Simulation summary

[r2SCAN+rVV10] ZrW2S2Se4 (P-3m1) (remark: without LO-TO splitting): highest-frequency Γ mode without LO–TO splitting = 340 cm-1
[DFT-PBEsol] ScAgGa (P-6m2): cell volume per atom = 17.9 A^3/atom
[r2SCAN-L] Cu4PdY (R3m, rhombohedral), using the YPdAu4 cell parameters: calculated bandgap = 0.00 eV
[HISS] Cd4Mg2Se5Te (P3m1, trigonal): cell volume per atom = 28.8 A^3/atom
[ωB97X] Na4K2Rb2Se3S (I4mm, tetragonal): calculated bandgap = 7.29 eV
[DFT-r2SCAN] Cs5H3F2 (C2/m, monoclinic), +2.4% biaxial strain parallel to (001): longest Cs bond length in the first coordination shell = 3.202 angstrom, strain perpendicular to the (001) plane = -1.638 %
[DFT-PBEsol] VZrCSi (P-3m1, trigonal) (remark: without LO-TO splitting): highest-frequency Γ mode without LO–TO splitting = 626 cm-1
[DFT-PBEsol] Fe8Co (I4/mmm, tetragonal): C33 = 481.3 GPa, C44 = 271.3 GPa, ν (Hill average) = 0.241, longitudinal sound velocity v_l (polycrystalline) = 7.844 km s⁻¹, isotropic aggregate V_S = 4.579 km s⁻¹, elastic-constant Debye temperature T_D = 705.0 K